crystal & case & theory & remark & result \\
\hline
H-elimination step cyclo[CCHCH(O)CHCHCH]* → cyclo[CCCH(O)CHCHCH]* + H* on an Mo(110) slab & - & RPBE//rev-vdW-DF2 & not checked against measurements & ΔrE for separately adsorbed species -0.04 eV \\
the reaction AlH(N(CH3)2)* → AlH* + N(CH3)2* on Al/Ir-terminated IrAl(110) & - & r2SCAN+rVV10//rev-vdW-DF2 & this method puts whole depositions too far uphill; a bond is so stretched that an adsorbate may be little more than its pieces & ΔrE for separately adsorbed species 0.95 eV \\
clean W(110) & reaction HfCp2Me2 → Hf(C5H5)2Me* + Me* (HfCp2Me2 = bis(cyclopentadienyl)dimethylhafnium) at a full inhibitor layer of ethanol (bound by EtOH → C2H5O* + ½ H2; 6.7 per nm²), less one molecule per cell,, lateral cell area: 1.48 nm² & r2SCAN+rVV10 & not checked against measurements; a product has no bond to the surface, and might desorb; the reference layer relaxed to a lower form & ΔE, separated reactants → adsorbed products 0.47 eV \\
non-crystalline Si3N4 with 4.3 surface NH2 and 4.3 surface NH per square nanometer & reaction N-H* + PH2(tBu) → N-PH(tBu)* + H2 (PH2(tBu) = (tert-butyl)phosphine), lateral cell area: 1.16 nm² & ωB97M-V//r2SCAN+rVV10 with a CCSD(T) cluster correction & not checked against measurements; its edge-sharing tetrahedra may be unusually reactive; one patch of a glass that a learned potential made; the slab has a lower form & ΔE, separated reactants → adsorbed products -0.20 eV; ΔE, separated reactants → separated products -0.10 eV; desorption energy E_des of the gas-phase product 0.10 eV \\